First-principles data

r2SCAN+D3(BJ) run on WSSe (Pmma), 2D sheet, 4 layers thick finished: cleavage energy = 0.49 J/m^2
rVV10 run on Ga2TeSe (Pnma), sheet, 1 layer finished: cleavage energy = 0.29 J/m^2
rVV10 run on CuBi (Pmma), sheet, 1 layer finished: cleavage energy = 0.54 J/m^2
r2SCAN+D3(BJ) run on Ga₃SeS₂ (Cm), 2D sheet, 2 layers thick finished: cleavage energy = 0.29 J/m^2
r2SCAN+D4 run on Po3Bi2 (R-3m), sheet, 3 layers finished: cleavage energy = 0.34 J/m^2
r2SCAN+D3(BJ) run on NbMoS₃Se (Pm), 2D sheet, 2 layers thick finished: cleavage energy = 0.51 J/m^2
HSE06+D3 run on WMoS₂Se₂ (C2/m), 2D sheet, 1 layer thick finished: cleavage energy = 0.31 J/m^2
rVV10 run on BiSbSe₃ (Pmn2₁), 2D sheet, 2 layers thick finished: cleavage energy = 0.48 J/m^2
r2SCAN+D3(BJ) run on PdTeI₂ (P2₁/m), 2D sheet, 2 layers thick finished: cleavage energy = 0.31 J/m^2
DFT (LDA) run on Sn₂SSe (Pmc2₁), 2D sheet, 1 layer thick finished: cleavage energy = 0.47 J/m^2
rev-vdW-DF2 run on AgSCO₃F₃ (R3̄), 2D sheet, 2 layers thick finished: cleavage energy = 0.10 J/m^2
rVV10 run on Hf₃TiS₈ (R3̄m), 2D sheet, 3 layers thick finished: cleavage energy = 0.40 J/m^2
r2SCAN+D3(BJ) run on TiTe₂ (P6₃mc), 2D sheet, 4 layers thick finished: cleavage energy = 0.42 J/m^2
rVV10 run on Ca2CdI6 (C2/m), sheet, 3 layers finished: cleavage energy = 0.26 J/m^2
r2SCAN+D3(BJ) run on Sc2PTe2 (R-3m), sheet, 3 layers finished: cleavage energy = 0.42 J/m^2
MACE-MPA-0+D3(BJ) (machine-learned potential) run on SnGeSSe₃ (P2₁/m), 2D sheet, 2 layers thick finished: cleavage energy = 0.41 J/m^2